Computed values

| Crystal | Symmetry | Case | Theory | Remark | Result |
|---|---|---|---|---|---|
| bare m-HfO$_2$($\bar{1}$11) | - | reaction SiH2(NEt2)2 → SiH2(NEt2)* + NEt2* (dissociative adsorption), 1.31 nm² cell | ωB97M-V//r2SCAN+rVV10 | r2SCAN+rVV10 missed its lab check on barriers; a higher saddle may lie on the way | activation barrier from the adsorbed state 0.16 eV; relative energy of the transition state (zero = separated reactants) -1.96 eV; reverse reaction barrier 0.02 eV; ΔE‡_overall, largest rise from any state to a subsequent one 0.16 eV |
| SiCl$_4$* → SiCl$_3$* + Cl* step on TaSi$_2$(10$\bar{1}$2) with Si termination and 7.9 Cl per nm² preadsorbed | - | 1.53 nm² cell | harmonic transition-state theory on r2SCAN+rVV10//rev-vdW-DF2 | the same calculation in rev-vdW-DF2 missed its lab check on clean surfaces' barriers; the surface itself rearranges; the layer rearranges into a lower form than its reference; the layer has a lower arrangement that the search missed; the barrier may be too high, as the path starts above the reactants' lowest state; counts from the reactant's rearranged layer; the top may be too high, as its layer is in a higher form than the reactant's; may include a further rebuilding of the surface; DFT didn't follow the whole path; may be too fast, as any rise to the separated fragments isn't counted | base-10 logarithm of the forward reaction rate constant in s⁻¹ at 200 °C -14.7; base-10 logarithm of the forward reaction rate constant in s⁻¹ at 300 °C -10.1; base-10 logarithm of the forward reaction rate constant in s⁻¹ at 400 °C -6.9 |
| TiTaN$_2$ | I4$_1$/amd, No. 141 | F hopping between interstitial positions, in the fastest direction, nearly isotropic | RPBE + harmonic transition-state theory on rescaled r2SCAN geometries and vibrations | not checked against measurements; the real crystal is probably full of vacancies, unlike this ideal one; most of the impurity would be trapped at vacancies, so a measured diffusivity would be lower | base-10 logarithm of the diffusivity D (m²/s) at 100 °C -19.0; base-10 logarithm of the diffusivity D (m²/s) at 400 °C -13.5; base-10 logarithm of the diffusivity D (m²/s) at 800 °C -11.0; diffusion activation energy Q (from the slope of the Arrhenius plot at 400 °C) 0.90 eV; log₁₀ of the diffusivity prefactor in m²/s at 400 °C -6.8 |
| α-cristobalite SiO$_2$(101) with 4.9 Q3 silanols (single Si-OH) per nm² | - | reaction O-GaMe2* + O3 → O-GaMe(OOOMe)* (oxidant's insertion; following O-H* + GaMe3 → O-GaMe2* + CH4; the grafted Ga is bonded to one O and one OH of the surface), 1.63 nm² cell | RPBE//r2SCAN+rVV10 | not checked against measurements; a higher saddle may lie on the way; a lower path may exist; its electronic state is in doubt; one determinant describes ozone poorly; the saddle covers only a later part of the step; the saddle may be that of another motion | activation energy relative to the initial point of the path 0.01 eV; relative energy of the transition state (zero = separated reactants) 0.01 eV |
| the reaction Al(CH3)2F* → Al(CH3)F* + CH3* on Al/Co-terminated CoAl(110) | - | - | r2SCAN+rVV10//rev-vdW-DF2 | this method puts whole depositions too far uphill; the slab's lower magnetic state isn't used | ΔE$_{rxn}$ (species adsorbed separately) -1.01 eV |
| reaction chd* → cyclo[CH2CHCHCHCHCH]* + H* on Ru(0001) precovered with 1.3 dmpd per nm² | - | 1.59 nm² cell, chd: 1,3-cyclohexadiene, dmpd: 2,4-dimethylpentadienyl | harmonic transition-state theory on rev-vdW-DF2 | this method missed its lab check on clean surfaces' barriers; any barrier to entering the layer is left out; may be too fast, as any rise to the separated fragments isn't counted | log10 of the reactive uptake coefficient at 300 °C, excluding site blocking by the layer 0.0 |
| Nb$_4$N$_3$ | I4/mmm, No. 139 | Fe substituting for N, the lowest of the inequivalent sites, rich limits set by the pure elements or spontaneous vacancies, ignoring other compounds | r2SCAN meta-GGA | not checked against measurements | dissolution energy of Fe from bulk Fe (Nb-rich) 3.52 eV; dissolution energy of Fe from bulk Fe (N-rich) 5.69 eV |
| HfO$_2$/SiO$_2$/Si$_{0.75}$Ge$_{0.25}$(001) (channel strained to Si) | - | Si dangling bond (backed by two Ge and one O) with added CH3 (charge 0; 1.1 Å into the amorphous SiO2 from the Si0.75Ge0.25/SiO2 interface at the channel's lower face; nearest its centre are C at 0.1 Å, H at 1.1 Å and H at 1.2 Å) in a stack | PBEsol on HSE06 geometries | atoms' shifts narrowly missed their lab check; one small model of the interface; the alloy is an ordered stand-in | initial-state Si 2p binding energy shift due to the defect, for a single atom 1.7 Å from the defect centre -0.07 eV; initial-state O 1s binding energy shift due to the defect, for a single atom 2.7 Å from the defect centre -0.11 eV; initial-state O 1s binding energy shift due to the defect, for a single atom 3.3 Å from the defect centre 0.03 eV; initial-state Ge 2p binding energy shift due to the defect, for a single atom 3.4 Å from the defect centre -0.06 eV; initial-state O 1s binding energy shift due to the defect, for a single atom 3.4 Å from the defect centre 0.04 eV; initial-state O 1s binding energy shift due to the defect, for a single atom 3.5 Å from the defect centre 0.03 eV |
| Ti$_2$CN | I4$_1$/amd, No. 141 | interstitial Sn, an ordered alloy | RPBE on r2SCAN geometries | not checked against measurements; it pushes an atom of N off its site | Sn defect formation energy (reference: elemental bulk Sn) 11.88 eV |
| reaction Ti(NH3)CpCl2* → Ti(NH3)CpCl* + Cl* on N/Ti-terminated TiN(100) | - | - | optB88-vdW//rev-vdW-DF2 | the same calculation in rev-vdW-DF2 missed its lab check | activation energy from the adsorbed reactant 0.18 eV |
| Ga_Si near the SiO$_2$/Al$_{0.25}$Ga$_{0.75}$N polar-face interfaces | - | 3.7 Å into the amorphous SiO2 from interface 1, the metal face, (0001), of Al0.25Ga0.75N against SiO2, at a site bonded to 4 O | TASK | one site in one model; shallow levels aren't counted | stable charge state across the Al$_{0.25}$Ga$_{0.75}$N band gap -1 e |
| SiO$_2$/Si$_{0.5}$Ge$_{0.5}$(001) interface with the Si$_{0.5}$Ge$_{0.5}$ strained to Si | - | Si dangling bond (backed by two Si and one Ge, a centre of the Pb family) near the interface, 0.9 Å into the Si0.5Ge0.5 from interface 1, total charge 0, reaction: Si• + HF → Si-F + H | LC-ωPBE | one path at one site in one model; the released atom ends up bonded, not free; an end point may not be fully relaxed; not checked against measurements | relative energy of the initial state (zero: separated neutral dangling bond and HF gas molecule) -0.12 eV |
| substitutionally Re-doped HfS$_2$ (P-3m1, 11.1% of Hf sites, 1.7×10²¹ cm⁻³) | - | bulk layered crystal, periodic array of neutral dopants, at the undoped r2SCAN+rVV10 lattice, no spin-orbit coupling | TASK on r2SCAN+rVV10 geometries | not checked against measurements; other states lie between the host-like edges | calculated shift in bandgap energy from the undoped to the doped crystal (host-like band edges) -0.017 eV |
| β-Si3N4(0001) with 6.0 NH2 and 6.0 NH per nm² | - | etch step (*N)2(*NH)Si(NH2) + HF(g) + MeOH(g) → (*N)2(*NH)SiF + CH3OH(g) + NH3(g) (HF replacing NH2, with MeOH as the proton's relay), 1.50 nm² cell | transition-state theory on ωB97M-V//r2SCAN+rVV10 | r2SCAN+rVV10 missed its lab check on barriers; other bonds change too | common logarithm of the elementary-step rate constant in s⁻¹ at 25 °C, referenced to the adsorbed state -5.6; common logarithm of the elementary-step rate constant in s⁻¹ at 250 °C, referenced to the adsorbed state 2.5; common logarithm of the elementary-step rate constant in s⁻¹ at 600 °C, referenced to the adsorbed state 6.8 |
| otherwise H-covered AlN(0001) | - | reaction C2H5* + H* → C2H6(g) (recombinative desorption) at two neighbouring top atoms (Al-C2H5 and Al-H), H on three top atoms in four, 1.00 nm² cell | r2SCAN+rVV10 | this method missed its lab check on barriers; the saddle covers only part of the step | activation energy barrier (E$_a$) 2.73 eV; overall energy barrier including desorption (largest rise from any state to a later one) 2.77 eV |
| SiMe3Cl adsorbed on GaN(0001), with three Cl for every four top Ga atoms | - | coverage 0.95 per nm², intact | RPBE-D3//r2SCAN+rVV10 | not checked against measurements; the slab has an unscreened polarization field | adsorption energy, negative when adsorption is favourable -0.34 eV |
| aqueous cleavage of the Hf-O bond of Hf(OH)3-OY(OH)2(H2O) (a cluster model of doped or mixed HfO2) by F⁻ | - | 3 further explicit waters, etchant at 1 mol/L, a path on which the metal first binds the new group | ωB97M-V/C-PCM//B3LYP-D4 | this method missed its lab check; the metal has fewer neighbors than in many solids, so may react far more easily than its film; the metal may hold too few waters; ωB97M-V's barriers on metals are below measured ones; forms with a further bridge, which can be much lower, were left out | activation free energy at 25 °C (largest rise from the reactants or any earlier minimum) 50.1 kJ mol⁻¹; log10 of the reaction rate per bond in 1/s from the Eyring equation at 25 °C with 1 M etchant 4.0 |
| Si(100)-(2×1):F with one F per dimer atom | - | etch step (*Si)2(*SiF)Si• + SF4(g) → (*Si)2(*SiF)SiF + SF3(g) (the dangling bond taking F from SF4), 1.18 nm² cell | HSE06-D3(BJ)//r2SCAN+rVV10 | its k-points omit Γ, so the gap may be too wide | calculated pre-reaction bandgap of the thin slab with surface states 1.44 eV; pre-reaction highest occupied energy level of the slab with respect to vacuum -6.73 eV; LUMO level of the slab before the etch step (E$_{vac}$ = 0) -5.29 eV; calculated thin-slab energy gap at the reaction saddle point, taking surface states into account 0.73 eV |
| Ti at the Σ9 (221)[1-10] symmetric tilt grain boundary in fcc Ir | - | one solute atom per 0.89 nm² | DFT (PBEsol) | only its sign in r2SCAN was checked against measurements | solute-induced change in the work of separation per solute atom in the Rice-Wang model, lowest-energy site on either fracture surface (negative = embrittling) -0.32 eV |
| GaP | - | Zn substituting for Ga adjacent to O substituting for P, charge 0, atom: O with 3 Ga at 2.01 Å, part of the defect | HSE06 ΔSCF on r2SCAN geometries | such values missed their lab check; one k-point can split like atoms by about 0.3 eV | ΔE$_B$(O 1s) relative to O_P (q = +1) -0.26 eV |
| RuSi | Pm-3m | in uniaxial strain normal to (100), lateral lattice held | r2SCAN meta-GGA | run without spin, though a magnetic state lies lower at the highest stress; past the first instability in r2SCAN | volumetric strain at a tensile strain of 48% 48.0 %; volumetric strain at a tensile strain of 51% 51.0 % |
| gaseous C2F5CN | - | name: pentafluoropropionitrile | G0W0@ωB97X-D3(BJ)//ωB97X-D3(BJ) | not checked against measurements | electron binding energy of occupied level 9, numbered downward from the highest with degenerate levels taken together 20.7 eV; electron binding energy of occupied level 10, numbered downward from the highest with degenerate levels taken together 21.1 eV; electron binding energy of occupied level 11, numbered downward from the highest with degenerate levels taken together 21.8 eV; electron binding energy of occupied level 12, numbered downward from the highest with degenerate levels taken together 22.4 eV; electron binding energy of occupied level 13, numbered downward from the highest with degenerate levels taken together 24.4 eV; electron binding energy of occupied level 14, numbered downward from the highest with degenerate levels taken together 27.1 eV |
| surface-hydroxylated bixbyite-structured In$_2$O$_3$(111) bearing 3.4 bridge-bonded OH per nm² | - | F atom (bonded to In of the surface; accepting 2 H bonds from O) of reacted HF (split into F (on In) and H (on O)), coverage 0.56 per nm² | HSE06 ΔSCF on r2SCAN+rVV10 geometries | not checked against measurements; other products may be lower | F 1s binding energy shift relative to F bonded to H in gas-phase HF -6.60 eV |
| transition state of the gas-phase abstraction Ru(Me-amd)2(CO)2 + CH3 → Ru(CH3NC(CH2)NCH3)(Me-amd)(CO)2 + CH4 | - | doublet path; Me-amd: N,N'-dimethylacetamidinate | ωB97X-D3(BJ) | - | unsigned imaginary frequency ν$_i$ 1734 cm⁻¹; Hirshfeld charge of the first reactant fragment -0.01 e; net spin population on the first reactant fragment 0.47 |